Calculated properties

At the GGA-PBEsol level, TiO2 in the rutile structure with Ti partially replaced by Er and Ta (1 and 1, respectively, in 8 formula units) (most stable configuration found, fully relaxed cell, monoclinic Cm, parent rutile axes with a ≤ b, monodomain, constant strain, T = 0 K) (remark: the same calculation in r2SCAN+rVV10 missed its lab check; a very soft mode makes the permittivity uncertain along one axis; the cell is polar, so this may be a frozen ferroelectric's response; undoped rutile TiO2 comes out much too soft) shows an average static permittivity ⟨εs⟩ of 285, a static relative permittivity along the a axis of 373, a b-axis static dielectric constant of 373 and a total (ionic + electronic) dielectric constant in the c direction of 108.

According to r2SCAN+rVV10, a single iridium adatom on copper (110) subjected to 3% in-plane biaxial compression (remark: not checked against measurements; the adatom is metastable, as it's lower once it enters or rearranges the surface; the adatom is partly embedded, or the surface buckles under it) has a lowest hopping diffusion barrier of 0.354 eV, an activation energy for adatom hopping in the second easiest direction of 2.588 eV and an adatom–surface atom exchange barrier, Eex of 0.045 eV.

According to RPBE + transition-state theory with r2SCAN vibrations, Cu-Al divacancy in orthorhombic Cu3Al (space group Pmmn) (a < b setting) (remark: the same calculation in r2SCAN missed its lab check on diffusion in compounds; its lowest form is 2 × Cu vacancy plus Cu on Al's site; a lower path may exist) has a log₁₀ of the defect's own diffusivity parallel to b (cm²/s, not multiplied by defect concentration) at 300 °C of -9.3.

At the r2SCAN with HSE06 band edges level, Cl in an interstitial position (Cl(i)) in monoclinic Al7BN8 (space group Cm) (ordered structure, atoms exchanged with the bulk elements) (remark: a lower state may be missing; the guest may have taken a host atom's site; not checked against measurements) shows a formation energy with the Fermi level at midgap of 3.07 eV and a thermodynamically stable charge state at EF = E_VBM + Eg/2 of 1 e.

According to r2SCAN+rVV10, MoCl5 adsorbed on a full inhibitor layer of butylamine (bound by BuNH2 → C4H11N*; 1.7 per nm²) on a-Si3N4 with an areal density of 4.3 per nm² for NH2 and 4.3 per nm² for NH (A = 1.16 nm² per cell) (remark: one patch of a glass that a learned potential made; the slab has a lower form) has a closest Cl···H contact, Cl of the molecule to H of an inhibitor of 2.17 Å, a minimum interatomic distance between Mo of the adsorbed molecule and N of the substrate surface of 2.36 Å, an elevation of the precursor's Mo above the highest non-hydrogen atom of the undisturbed layer of -0.3 Å and a net QTAIM (Bader) charge of the adsorbed species of -0.95 e.

At the B3LYP-D4/C-PCM with no outer waters level, [Ba(C5H7O2)(H2O)7]+ in water (distorted tricapped trigonal prismatic, singlet, ligand bound by 2 carbonyl O; ligand, in any protonation state: acetylacetonate) shows a largest harmonic vibrational wave number ν̃ of 3848 cm⁻¹.

According to r2SCAN+rVV10, a bilayer of MoSSe (S-Mo-Se from the bottom) on MoSSe (Se-Mo-S from the bottom) midway between AbA BaB and AbA CbC stacking (stacking listed bottom to top, anions in uppercase) (remark: not checked against measurements) has an energy relative to AbA BaB stacking of 17.83 meV per unit cell and an interlayer distance between facing atomic planes of 3.192 Å.

According to HISS, Se on O's site in alpha-Al2O3 (space group R-3c) (net spin 0 μB at charge +6 and 1 μB at charge +5) (remark: it has rearranged away from the named sites; an unsure charge correction; such values missed their lab check) has a reorganisation energy λ for q = +6, starting at the q = +5 equilibrium geometry of 1.55 eV and a reorganisation energy λ for q = +5, starting at the q = +6 equilibrium geometry of 3.10 eV.

According to scalar-relativistic r2SCAN, a neutral Co atom interacting with a neutral Cs atom in vacuum (energies in the center-of-mass system, classical scattering by the repulsive branch of the lowest state identified) (remark: not checked against measurements) has a momentum transfer cross-section σmt at a collision energy of 100 eV of 4.23 Å², a momentum transfer cross-section σmt at a collision energy of 300 eV of 2.74 Å², a momentum transfer cross-section σmt at a collision energy of 1000 eV of 1.54 Å² and a momentum transfer cross-section σmt at a collision energy of 3000 eV of 0.814 Å².

According to transition-state theory with Eckart tunneling on ωB97M-V//ωB97X-D3(BJ), TiF4 + CH3CH(CH3)OH → Ti(CH3CH(CH3)O)F3 + HF (protonolysis, gas phase) (remark: this method missed its lab check on rates) has a log₁₀ of the rate coefficient in cm³ molecule⁻¹ s⁻¹ at 100 °C in the high-pressure limit of -16.9, a log₁₀ of the rate coefficient in cm³ molecule⁻¹ s⁻¹ at 200 °C in the high-pressure limit of -16.5, a log₁₀ of the rate coefficient in cm³ molecule⁻¹ s⁻¹ at 300 °C in the high-pressure limit of -16.2 and a log₁₀ of the rate coefficient in cm³ molecule⁻¹ s⁻¹ at 400 °C in the high-pressure limit of -15.9.

According to HSE06 on r2SCAN+rVV10 geometries, non-polar orthorhombic Hf0.5Zr0.5O2 (space group Pbcn) (epitaxially strained to the (001) plane of the polar phase at -3% biaxial strain, in its own lowest-energy orientation, single Hf16Zr16O64 SQS) (remark: not checked against measurements) has a ΔE vs. polar Pca21 film of -52.7 meV per formula unit.

At the ωB97M-V/SMD//B3LYP-D4 level, the H3O⁺-assisted cleavage of the Si-O bond in the HSQ model cluster SiH2(OSiH3)-OSiH3 by aqueous HF (extra explicit H2O: 3, etchant: 1 mol/L, preassociated, mechanism: associative) (remark: this method missed its lab check) shows an electronic part (gas phase) of the Gibbs activation barrier at 25 °C of -21.9 kJ/mol, a continuum solvation component of the Gibbs free energy barrier at 25 °C of 19.6 kJ/mol, a ΔZPE term of the free-energy barrier ΔG‡ at 25 °C of 10.1 kJ/mol, a thermal correction to ΔH‡ at 25 °C (ZPE not included) of -2.2 kJ/mol and an entropic component of the activation free energy (−TΔS, 25 °C) of 60.1 kJ/mol.

According to PBE0-D3(BJ)//ωB97X-D3(BJ), the gas-phase dissociative electron attachment e⁻ + Sn(OMe)3 → Sn(OMe)2 + OCH3⁻ (remark: not checked against measurements) has a minimum energy thermochemically required for the reaction at 0 K of -0.25 eV.

According to LDA, Dy-substituted AlN in the rocksalt structure (Dy cation-site fraction 33.3%) (relaxed lattice parameters and positions (zero stress), one Al32Dy16N48 SQS, no configurational averaging) (remark: not checked against measurements) has a cell parameter a of 4.390 Å.

According to GGA-PBEsol, Hf0.5Zr0.5O2:(La,F) in the polar Pca2₁ phase, 12.5% cation-site La and 6.25% anion-site F (stress-free, single Hf14Zr14La4O60F4 special quasirandom structure, lowest-barrier path found without constraints for polarization reversal in 32 formula units) (remark: not checked against measurements) has a barrier height for polarization switching of 36.8 meV per formula unit.

At the binary-encounter-Bethe (BEB) theory on Hartree-Fock orbitals with an ωB97M-V threshold level, gaseous Ti(NMe2)4 (name: tetrakis(dimethylamido)titanium (TDMAT)) (remark: not checked against measurements; Hartree-Fock's electronic state may differ from DFT's) shows a k_ion (Maxwellian electrons, kBT = 2 eV) of 1.5e-15 m³/s, a k_ion (Maxwellian electrons, kBT = 3 eV) of 9e-15 m³/s, a k_ion (Maxwellian electrons, kBT = 5 eV) of 4.9e-14 m³/s and a k_ion (Maxwellian electrons, kBT = 10 eV) of 2.4e-13 m³/s.

According to ωB97M-V//ωB97X-D3(BJ), gaseous IrO2Cl (name: chlorodioxoiridium) has a ΔE for cation relaxation from the neutral equilibrium structure of -0.20 eV and a negative-ion energy change on relaxing from the neutral's geometry of -0.39 eV.

At the PBE0-D3(BJ)//ωB97X-D3(BJ) level, the gas-phase dissociation Si(tBu)Cl3 → Si(tBu)Cl2 + Cl (remark: not checked against measurements) shows a ΔE_diss(0 K) of 4.68 eV.

According to optB88-vdW on rev-vdW-DF2 geometries, an ordered monolayer of the thiol C6HF5S (R-SH → RS* + H*, R = pentafluorophenyl, H* on a surface anion) on bare (111)-oriented Cu2O surface (remark: not checked against measurements; a non-stoichiometric surface may be more stable; a small difference, which magnifies errors; at one density or more, the molecules pull a cation off the surface, and may etch it; at one density or more, includes a rearrangement of the surface) has a reaction energy per additional molecule as coverage goes from 2.15 to 3.23 nm⁻² (negative if favourable) of -2.3 eV.

At the PBE0-D3(BJ) on r2SCAN+rVV10 geometries level, one HF molecule in H12Si108 model of a-Si:H with 10% H (at the bottleneck of one cell, ring of 10 Si atoms, centered 2.02 Å from the nearest atom of the unperturbed glass, shortest H–Si distance 2.22 Å) (remark: not checked against measurements; a learned potential made the glass; bonds of the glass change; for the intact gas, which may also react with the glass; another electronic state may be lower; one of the path's saddles is unconfirmed, so the barrier may be too low) shows a bottleneck energy of the easiest permeation path through the glass, relative to the permeant in vacuum of 2.51 eV and a migration barrier from the lowest-energy site to the highest saddle point on the most favorable path through the glass of 2.83 eV.

At the ωB97M-V//r2SCAN+rVV10 level, the reaction OH* + pyrrole → NC4H4* + H2O on a-SiO2 with an OH site density of 4.1 sites/nm² (A = 1.45 nm² per cell) (remark: not checked against measurements; one patch of a glass that a learned potential made; the slab has a lower form) shows a ΔEr for forming the adsorbed products from the non-interacting reactants of 0.34 eV, a ΔE_rxn (separated reactants → separated products) of 0.52 eV and a product desorption energy of 0.18 eV.

At the r²SCAN level, an O atom (bonded to 4 In; 3.05 Å from the defect) at an O vacancy holding one H (charge -1; as H on metal; the missing O was bonded to 2 In, 1 Ga and 1 Zn; nearest metals Zn at 1.9 Å, Ga at 2.0 Å, In at 2.1 Å, In at 2.4 Å and Ga at 3.4 Å) in amorphous In-Ga-Zn oxide (In:Ga:Zn = 3:1:2) (remark: such values missed their lab check; a learned potential made the glass; it may ionize in a larger cell; metals trap two of the electrons, and in HSE06 such forms are almost never as stable as charge +1; the sign means little, as η is near 1) shows a ¹⁷O quadrupolar coupling constant C_Q of -2.12 MHz and an EFG tensor asymmetry of 0.98.

According to r²SCAN, an O atom (bonded to 4 Zn; 2.60 Å from the defect) at an O vacancy holding two H (charge 0; as two H on metals; the missing O was bonded to 3 In and 1 Zn; nearest metals Zn at 1.9 Å, In at 2.1 Å, In at 2.2 Å, In at 2.7 Å and Zn at 3.2 Å) in amorphous indium zinc oxide with an atomic In:Zn ratio of 1:1 (remark: not checked against measurements; a learned potential made the glass; with the core hole its sign may differ) has an initial-state ΔBE(O 1s) vs. the O mean in the defect-free film of -0.18 eV and a ΔEB(O 1s, initial state) with respect to the same site in the defect-free cell of 0.06 eV.

According to B2GP-PLYP-D3(BJ)//ωB97X-D3(BJ), the process SiOCl2(g) + e⁻ → SiOCl(g) + Cl⁺(g) + 2e⁻ (remark: not checked against measurements) has a minimum energy thermochemically required for the reaction at 0 K of 17.14 eV.

At the HSE06 level, oxygen vacancy near the a-HfO2/a-In2O3 interface (6.5 Å deep in the a-In2O3 layer measured from interface 1, bonded to 4 In) (remark: one site in one model; one charge is only metastable; the glass itself may hold the carrier; a charge may be bound only by the small cell; a lower structure may be missing; this method missed its lab check) shows a +2/+1 trap level above the valence band edge of amorphous In2O3 of 2.52 eV, a trap level (+2/+1) below EC of a-In2O3 of -0.48 eV, a +2/+1 trap level above the valence band edge of amorphous HfO2 of 2.72 eV and a trap level (+2/+1) below EC of a-HfO2 of 2.84 eV.

At the scalar-relativistic r2SCAN level, a neutral O atom interacting with a neutral Pb atom in vacuum (lowest state found, φ defined by V(r) = (Z_1Z_2e²/4πε_0r)φ(r)) (remark: not checked against measurements) shows a screening function at an interatomic distance of 0.2 Å of 0.218, a screening function at an interatomic distance of 0.25 Å of 0.169, a screening function at an interatomic distance of 0.3 Å of 0.132, a screening function at an interatomic distance of 0.35 Å of 0.104, a screening function at an interatomic distance of 0.4 Å of 0.0832 and a screening function at an interatomic distance of 0.45 Å of 0.0676.

According to HSE06 ΔSCF on r2SCAN+rVV10 geometries, an F atom (in C4F5; bonded to C, and to Hf of the surface) of reacted hexafluorobutadiene (split into C4F5 (on Hf and O) and F (on Hf)) on clean (-111)-oriented monoclinic HfO2 surface (adsorption density 0.76 nm⁻²) (remark: not checked against measurements; other products may be lower) has a F 1s CLS (ref. F bonded to C in C4F6 gas, heavy-neighbour distance 1.35 Å) of -0.79 eV.

At the r2SCAN-D4//ωB97X-D3(BJ) level, the gas-phase dissociative ionization e⁻ + CHF2CHF → CHF2CF⁺ + H + 2 e⁻ (parent molecule: 1,2,2-trifluoroethyl radical) (remark: not checked against measurements) shows a minimum energy thermochemically required for the reaction at 0 K of 14.02 eV.

According to r2SCAN with semicore states, a Zn atom (bonded to 4 O at 1.94 to 2.09 Å) (the lower in coupling of 2 such) in amorphous In-Ga-Zn oxide (In:Ga:Zn = 1:1:4) (defect-free, quenched sample 3) (remark: such values missed their lab check; a learned potential made the glass) has a ⁶⁷Zn NQCC (C_Q) of 18.6 MHz.

At the optB88-vdW//rev-vdW-DF2 level, CHCHCHCHCCHC* dissociation to CCHCHCHCCHC* + H* at the (111) surface of nickel (remark: not checked against measurements) shows a ΔrE for separately adsorbed species of -0.10 eV.

According to r²SCAN, Sb on In's site at the coherent twin boundary on (111) in cubic InAs (space group F-43m) (ortho-twin, in the 0 charge state) has a QTAIM charge of Sb in the site adjacent to the fault plane of 0.61 e, a shortest interatomic distance from Sb at the site adjacent to the fault plane (closest site) of 2.775 Å, a Bader charge on Sb in the bulk-like region far from the fault of 0.61 e, a nearest-neighbor distance of Sb far from the fault of 2.775 Å and a V_rel (far from the fault) of 14.1 Å³.

According to r²SCAN, the Frank partial of vacancy type in cubic ZnSe (space group F-43m) (b = 1/3⟨111⟩, line direction ⟨110⟩, stacking fault on (111), lowest-energy core structure found, dislocation dipole array with core separation 17 Å) (remark: the same calculation in HSE06 missed its lab check) has an energy of the highest occupied state above the bulk valence band maximum, taken over both cores, for a bulk band gap of 1.88 eV of 0.82 eV and a lowest unoccupied state above the bulk valence band maximum, over both dislocation cores, for a bulk band gap of 1.88 eV of 1.68 eV.